First-principles data

baddeleyite (ZrO2), C at an interstitial site, charge +3, spin 1/2, about C1 symmetry, nucleus: O with 4 Zr at 2.10 to 2.32 Å, 2.48 Å from the atom with the most spin | DD-PBE0 on HSE06 geometries (remark: this charge is never the stable one) | ¹⁷O hyperfine coupling (Axx + Ayy + Azz)/3: -18.6 MHz | uniaxial hyperfine constant b of the oxygen-17 nucleus (A∥ = a + 2b): -5.83 MHz | ¹⁷O quadrupole coupling constant: -1.25 MHz | net unpaired spin inside the atomic Voronoi polyhedron: 0.040 electrons
alpha-Al2O3 [R-3c], defect pair of an O self-interstitial and H at an interstitial site, charge 0, spin 1/2, about C1 symmetry, nucleus: O with 2 Al at 1.80 to 1.89 Å and 1 O at 1.86 Å, part of the defect and with the most spin | hybrid DFT (HSE06) (remark: this charge is never the stable one) | ¹⁷O hyperfine coupling (Axx + Ayy + Azz)/3: -66.5 MHz | uniaxial hyperfine constant b of the oxygen-17 nucleus (A∥ = a + 2b): -104 MHz | ¹⁷O quadrupole coupling constant: -8.20 MHz | nuclear quadrupole coupling asymmetry η: 0.66 | net unpaired spin inside the atomic Voronoi polyhedron: 0.596 electrons | s-orbital spin population in the atom's PAW sphere: 0.012 electrons